First-principles data

1. ordered Cd₀.₅Hg₀.₅Se in P4̄m2: OFR2 energy of mixing ΔE_mix (reference states: CdSe and HgSe, both in space group F4̄3m) 5.065 meV/atom
2. ordered Cd₀.₂₅Hg₀.₇₅Se in P4̄3m: OFR2 energy of mixing ΔE_mix (reference states: CdSe and HgSe, both in space group F4̄3m) 3.653 meV/atom